compound, symmetry, system, theory, remark, density of states within about 0.2 eV of the Fermi level [states/eV per atom]
TaMoC2, P-6m2, "(11-20) surface, 4.4 Å film", PBEsol, doubtful, 0.698
CdAg (11-20), P-6m2, 9.0 Å thick film, PBE+D3, doubtful, 0.330